Calculated properties

SCAN+rVV10 gives monoclinic Co8Fe3NiPd in Cm (remark: doubtful: it includes the strain energy of another functional's geometry) an energy of mixing from Fe3Co8Ni2 and Fe3Co8Pd2 in the C2/m structure of 2.208 meV/atom.